First-principles data

cubic As4 Ni3 Th3 (I-43d)
functional: r²SCAN+rVV10
calculated bandgap energy: 1.07 eV

monoclinic Cs3 S5 Sc1 Si1 (C2/m)
functional: HSE06
total magnetic moment per atom: 0.00 μB/atom

cubic O3 Rb1 Sb1 (Pm-3m)
functional: r²SCANh
formation energy: -1.58 eV atom⁻¹

tetragonal Cl24 K10 Pd5 (P4/mmm)
functional: HSEsol
calculated bandgap energy: 1.71 eV

cubic Na3 S4 Sb1 (I-43m)
functional: HSE06
calculated bandgap energy: 3.11 eV

β-BaZrF<sub>6</sub>
functional: r²SCAN+rVV10
total magnetic moment per atom: 0.00 μB/atom

monoclinic Na1 O5 Si1 V1 (Cc)
functional: r²SCAN
calculated density: 3.38 g cm⁻³
decomposition energy (negative if stable): 62 meV/atom
cohesive energy per atom: 5.71 eV atom⁻¹

L21 InAg2Tm
functional: PBE
B<sub>0</sub>: 80 GPa